Q: What does DFT-LDA give for ordered Al0.5Ga0.5N [P-3m1, no. 164]?
A: The electron band mass is 0.34 m0.

Q: What does DFT-LDA give for C3H9ISn [P21/m]?
A: The calculated minimum direct band gap is 3.532 eV.